Simulation summary

LiNbO3-type magnesium metatitanate, substitutional germanium on the magnesium site (Ge(Mg)), site fraction 1/8; HSE06 hybrid DFT; substitution energy: 5.2 eV
orthorhombic ordered Hf0.25Zr0.75Bi (Pmmn, orthorhombic), substitutional magnesium on the bismuth site (Mg(Bi)) (site 1 of 3), site fraction 1/16; PET-OMat-S (machine-learned potential); substitution energy: 0.9 eV
CrNi5 (P-62m), Mn substituting for Ni (next to 3 Cr and 9 Ni), 1 in 30; r2SCAN meta-GGA; lattice constant a: 4.321 Å; lattice constant c: 4.082 Å; mean distance from the doped site to its 12 nearest neighbours: 2.511 Å; change in volume per atom: 0.927 %
tetragonal Sr2AuZn4Sn3 (P-4m2, tetragonal), neutral zinc-site vacancy (V(Zn)) (site 3 of 3), 30 atoms/cell; DFT (PBEsol); density of states within about 0.4 eV of the Fermi level: 0.360 states/eV per atom
trigonal Cd5Zn3S7Se (P3m1, trigonal), substitutional chlorine on the sulfur site (Cl(S)) (site 5 of 7), site fraction 1/21; HSE06 hybrid DFT (remark: doubtful: it includes the strain energy of another functional's geometry); substitution energy: 1.2 eV
Ru11Rh3 (P3m1), Ag substituting for Ru (site 11 of 11), 3.03% Ag; r2SCAN meta-GGA; density of states within about 0.4 eV of the Fermi level: 0.902 states/eV per atom
orthorhombic ordered Ge2.5Si4.5C (Pmm2, orthorhombic), neutral germanium-site vacancy (V(Ge)) (next to 2 C and 2 Si), relative to the pure elements, supercell of 32 atoms; PET-OMat-S (machine-learned potential); formation energy: 2.5 eV
(101)-oriented tetragonal Fe4Rh5Zn surface (P4/mmm, tetragonal), t_film = 11.6 Å; HSE06 hybrid DFT; work function: 3.8 eV